First-principles data

When the reactant complex of the gas-phase oxidative addition TaHCp2 + N2H4 → TaH(NH2)2Cp2 (triplet state) is calculated with PBE0-D3(BJ)//ωB97X-D3(BJ) (remark: not checked against measurements; strong spin-orbit coupling is left out), the relative enthalpy at 298 K (vs. separated reactants) is -19.3 kJ/mol.

We ran PBEsol ΔSCF on r2SCAN+rVV10 geometries on an N atom (in C6H18N3Sn; bonded to 2 C and Sn, and to Hf of the surface; one of 2 alike) of the adsorbed product of the step Sn(NMe2)4 → Sn(NMe2)3* + NMe2* on bare monoclinic HfO2(-111) (coverage 0.76 per nm²) (remark: not checked against measurements; the product may have lower forms) and found that its nitrogen 1s binding energy minus that of nitrogen bonded to 2 carbon atoms and one tin atom in gaseous Sn(NMe2)4 is 0.61 eV.